1. polar Pca2₁ phase of HfO$_{2}$ with 6.25 cat.% Mg and 6.25 cat.% Mo, stress-free, one Hf$_{28}$Mg$_{2}$Mo$_{2}$O$_{64}$ SQS, homogeneous ferroelectric reversal along the tetragonal-mediated path: r²SCAN (remark: not checked against measurements; the tetragonal structure is distorted) switching barrier E$_{b}$ 46.7 meV per formula unit, energy of the switched state relative to the initial state, with the dopant sites unchanged -1.6 meV per formula unit, P$_{s}$ along c (ΔP/2) 51.1 μC cm⁻²